Simulation summary

- orthorhombic Tl₄RaSe₇ (space group Cmm2), non-spin-polarized: r2SCAN+rVV10 crystal density 7.24 g/cc, cohesive energy of the solid 3.06 eV per atom
- CaNb3In2 (space group P4/mmm): DFT (r2SCAN) atomic volume 21.6 Å³/atom
- 2H-silicon carbide: Slack's formula on r2SCAN's elastic constants κ_lat at 300 K from Slack's equation 246.2 W/mK [experiment: SiC (phase not stated): thermal conductivity 4.9 W/(cm K) (300 K)]
- triclinic Tl₂LaSbS₄ (space group P1), non-spin-polarized: r2SCAN+rVV10 bulk modulus B0 31 GPa